When the (10-12) facet of BaLaAu [P63/mmc] is calculated with r2SCAN+rVV10, the electron work function is 2.41 eV.